- Ta2Al3 in Fdd2, (100) surface, 9.1 Å film: LDA (remark: doubtful: it includes the strain energy of another functional's geometry) surface energy 1.89 J/m²
- scheelite-type CsTcO4(001) surface in I4_1/a, tetragonal, slab thickness = 13.9 Å: MACE-MPA-0 (machine-learned potential) surface energy 0.20 J/m²